We ran PET-OMAD-S (machine-learned potential) on HfTaWN<sub>3</sub> (P3m1) and found that its volume is 10.6 Å³/atom. When CdZnPbO<sub>4</sub> (P2/m) is calculated with r2SCAN, the density is 8.283 g/cm³, the mean distance to the nearest neighbour is 2.107 Å, the lattice constant a is 5.417 Å, the lattice constant b is 3.237 Å, the lattice constant c is 10.27 Å and the β of the conventional cell is 91.02 °. We ran r2SCAN on TiCu<sub>2</sub>Pt (P4/mmm) (fixed TiRu<sub>2</sub>Pt cell) and found that its net magnetic moment is 0.31 μB/atom. We ran vdW-DF-C09 on NbCrPt<sub>14</sub> (P-1) and found that its net magnetic moment is 0.13 μB/atom. When Li2LaRuO6 (Fm-3m) is calculated with r2SCAN, the density of states within about 0.2 eV of the Fermi level is 0.403 states/eV per atom. We ran PBEsol on Ti<sub>2</sub>Si (Cmcm) and found that its formation energy is -0.60 eV/atom. When MnNiSi (P6<sub>3</sub>/mmc) (at 6 GPa) is calculated with HSE06, the calculated band gap is 0.00 eV. When C<sub>14</sub>H<sub>8</sub>Se<sub>2</sub> (P2<sub>1</sub>/c) (biaxially strained by +2% in the (100) plane, cell otherwise fixed) is calculated with r2SCAN+D3(BJ), the mean electron effective mass is 2.24 m_e. We ran LDA on BaSrSnBiO<sub>6</sub> (F-43m) and found that its density of states within about 0.2 eV of the Fermi level is 0.108 states/eV per atom. When Ag<sub>8</sub>Li (P-3m1) is calculated with CHGNet 0.3.0 (machine-learned potential), the volume is 17.7 Å³/atom. We ran HSE06 on VNi<sub>3</sub>Se<sub>4</sub> (P-42m) and found that its density of states within about 0.2 eV of the Fermi level is 0.719 states/eV per atom. We ran r2SCAN+D3(BJ) on Br<sub>3</sub>F (Cmc2<sub>1</sub>) (at 4 GPa) and found that its calculated smallest direct gap is 1.748 eV. We ran PBEsol on K<sub>6</sub>Na<sub>6</sub>BiSb<sub>3</sub> (Cm) (remark: doubtful: the gap is so narrow that the bands may be inverted) and found that its hole mass (harmonic mean over directions) is 0.307 m_e. When Pb<sub>4</sub>SnS<sub>4</sub>Te (I4mm) is calculated with r2SCAN, the lattice constant a is 4.250 Å, the lattice constant c is 31.95 Å, the density is 6.924 g/cm³, the mean distance to the nearest neighbour is 2.832 Å, the shortest distance from Te to its first shell of neighbours is 3.148 Å and the longest distance from Te to its first shell of neighbours is 3.206 Å. We ran PBEsol on beta-Al2TiO5 (Cmcm) (-1% uniaxial strain along [001]) and found that its volume is 10.1 Å³/atom. When C6H14AgN4O12 (P-1) is calculated with r2SCAN+D3(BJ), the volume is 9.1 Å³/atom.